First-principles data

Crystal; Symmetry; System; Functional; Remark; Calculated band gap [eV]
TaS2; P42/mnm; -; HSE06+D3(BJ); -; 0.0
SiH3Cl; Cmc21; -; vdW-DF; -; 5.5
CsVCl3; P63/mmc; (0001) in-plane biaxial strain of +1%; M06-SX; doubtful: the run may have ended in a false, metastable or unconverged electronic or spin state; 0.0
Cr2Ru; Fd-3m; at 4.5 gigapascals; MN12-SX; -; 0.0
C18H4I4N4S4; P-1; at 6 gigapascals; HSE; -; 1.8
CH5NSe2; Pc; at 4 gigapascals; EV93; -; 0.9
H8N2ClF; F-43m; at 5 gigapascals; MS2; -; 6.6
RbTe; Pbam; -; GW (G0W0 from PBE); -; 2.2
C10H12N2O8S2; P-1; -; r2SCANh; -; 4.8
LuTaN2; P63/mmc; -; r²SCAN; -; 0.0
Ag2HgSiS3Se; Cm; -; GW (G0W0 from PBE); -; 1.0
Nb3Mo13; Amm2; at 10 gigapascals; GGA-PBEsol; -; 0.0
Ga4Al3P3Sb4; R3m; (0001) in-plane biaxial strain of -1.6%; HSE; -; 0.2
TlVF8; Amm2; +2% uniaxial deformation along [001]; HSE; -; 3.2
F; Cmce; -; GW (G0W0 from HSE06); -; 10.9
Rb2K2AgAuAs2; Pm; -; WC; -; 1.0
Cs2FeBrF6; I4/mmm; spin polarization neglected; WC; -; 0.0
Cs2PdO2; Immm; -; HSE; -; 2.5
Pd2CoSn4; C2/m; (001) in-plane biaxial strain of -3%; r²SCAN; -; 0.0
HfTiSnS6; R-3; R-3 order with 0% unlike pairs; TM; -; 0.4
Fe6Ga2N; P4/mmm; +0.8% biaxial strain in the (001) plane; HSE; -; 0.0
ZrFe2In; P4/mmm; -; HSE; -; 0.0
NbTeSe; P-3m1; -; HSE06+D3(BJ); -; 0.0
Fe3CoSi4; R3; (0001) in-plane biaxial strain of +1.2%; GGA-PBEsol; -; 0.0
Ru4Cu3Al3; Cm; (001) in-plane biaxial strain of -0.8%; GGA-PBEsol; -; 0.0
Cr2AlInSe6; Cm; ↑↓↑↓ spin stacking of (001) planes; r2SCAN+rVV10; -; 1.0
InGa3P2As2; R3m; -; HSE; -; 1.0
AgBaCoH6; F-43m; -; M05; -; 4.7
ordered Sn0.5Ge0.5Se2; C2/m; using the SnPtSe4 cell parameters; r2SCAN+rVV10; doubtful: two programs disagree under rev-vdW-DF2; 0.0
Pd4Cu3Ge; I4/mmm; -; r2SCAN-L; -; 0.0
Nb2SSeTe2; P3m1; (0001) biaxial strain, ε_∥ = +1%, ε_⊥ = 0; SCAN+rVV10; -; 0.0
Fe6GaSi; P-6m2; -; MS2; -; 0.0